rev-vdW-DF2 run on reaction Ru(cymene)(chd)* → Ru(chd)* + cymene* on Ru(0001) precovered with 0.6 cymene per nm², 1.59 nm² cell, chd: 1,3-cyclohexadiene, cymene: p-cymene (remark: this method missed its lab check on clean surfaces' barriers; the barrier may be too high, as the path starts above the reactants' lowest state; the clean surface's value is doubtful) finished: transition-state energy relative to that on the clean surface, both referenced to the gas phase = 0.22 eV
optB88-vdW//rev-vdW-DF2 run on surface reaction MoI_ad → Mo_ad + I_ad on O/Mo(110) (O precoverage 8.0 atoms nm⁻²), lateral cell area: 1.12 nm² (remark: the same calculation in rev-vdW-DF2 missed its lab check on clean surfaces' barriers; the barrier may be too high, as the path starts above the reactants' lowest state; the layer rearranges into a higher form than its reference, and a lower one may exist) finished: transition-state energy relative to that on the clean surface, both referenced to the gas phase = 1.83 eV
RPBE//rev-vdW-DF2 run on reaction RhCp(CO)2* → Rh(cyclo[CCHCHCHCH])(CO)2* + H* on Rh(111) precovered with 1.3 (Cp) per nm², lateral cell area: 1.57 nm² (remark: the barrier may be too high, as the path starts above the reactants' lowest state; the clean surface's value is doubtful) finished: transition-state energy relative to that on the clean surface, both referenced to the gas phase = 0.14 eV